Computed values

| Crystal | Symmetry | Method | Result |
|---|---|---|---|
| FrCo3O6 | #12 | r2SCAN+U | electron density of states mass 16 m_e; effective density of conduction states at 300 K 1.5e+21 per cm³; distance to the next conduction band of its spin 0.16 eV; hole mass 3.1 m_e; hole density of states mass 5.2 m_e; effective density of valence states at 300 K 2.9e+20 per cm³ |
| Mg2TiIn4 | #139 | r2SCAN | colour CIELAB (L*) 84; colour CIELAB (a*) -1; colour CIELAB (b*) -2; colour CIELAB (C*) 2 |
| Zr3Ir2Au3 | P-62m | r2SCAN | interband ε2 (0.5 eV) 78; interband ε2 (0.75 eV) 59; interband ε2 (1 eV) 39; interband ε2 (1.25 eV) 37; interband ε2 (1.5 eV) 25; interband ε2 (2 eV) 16 |
| DyMnGe | Pnma | r2SCAN | reflectance (450 nm) 46 %; reflectance (550 nm) 44 %; reflectance (633 nm) 43 %; reflectance (650 nm) 44 % |